Simulation summary

Formula & Symmetry & Method & Absorption cross section per particle volume (C$_{abs}$/V) for a small sphere immersed in water, 400 to 700 nm [μm²/μm³] & Absorption cross section per particle volume (C$_{abs}$/V) for a small sphere immersed in water, 700 to 1350 nm [μm²/μm³] \\
\hline
tetragonal Pt$_3$PdMg$_2$Si$_4$ & #115 & r²SCAN & 23 & 5.8 \\
Mg2Ag8Zn & Imm2 & r²SCAN & 29 & 1.5 \\
rhombohedral NbTi$_2$N & #166 & r²SCAN & 13 & 5.3 \\
orthorhombic Ga$_2$Cu$_5$Pt & #55 & r²SCAN & 22 & 3.2 \\
orthorhombic CuSi$_3$P$_4$ & #42 & r²SCAN & 5.5 & 7.7 \\
monoclinic Ni$_2$La$_5$Ge$_5$ & #12 & r²SCAN & 16 & 6.5 \\
triclinic Au$_5$Ag$_2$Pt$_2$ & #2 & r²SCAN & 22 & 4.6 \\
tetragonal Ga$_4$ZnPt$_3$Sr$_2$ & #115 & r²SCAN & 26 & 5.0 \\
monoclinic HfTeS & #12 & r2SCAN+rVV10 & 13 & 3.5 \\
Zr6GeP2 & P-62m & r²SCAN & 18 & 3.1 \\
orthorhombic Al$_2$Zn$_9$Ca$_3$ & #71 & r²SCAN & 14 & 3.7 \\
orthorhombic PtPd$_2$Te$_2$ & #72 & r²SCAN & 20 & 5.8 \\
tetragonal AlRu$_5$Hf$_4$ & #123 & r²SCAN & 9.6 & 4.3 \\
tetragonal GaInMg$_5$ & #123 & r²SCAN & 9.3 & 3.6 \\
monoclinic Zr$_4$Hf$_5$Sc$_2$ & #12 & r²SCAN & 18 & 5.0 \\
SrLaAg2 & P4/mmm & r²SCAN & 31 & 8.6 \\
hexagonal Zr$_5$Sb$_3$As & #193 & r²SCAN & 17 & 4.2 \\
hexagonal IrCr$_2$C & #194 & r²SCAN & 9.4 & 3.1 \\
LaHfAu2Ga2 & P-6m2 & r²SCAN & 15 & 5.6 \\
tetragonal Au$_2$Zr$_2$Mg & #127 & r²SCAN & 16 & 4.7 \\
tetragonal Rh$_8$Fe & #139 & r²SCAN & 6.5 & 1.5 \\
Y3Au2Si4 & C2/m & r²SCAN & 16 & 6.5 \\
SrMg2AuSn & I4mm & r²SCAN & 18 & 6.7 \\
monoclinic Pt$_3$NiSi$_4$ & #11 & r²SCAN & 11 & 8.1 \\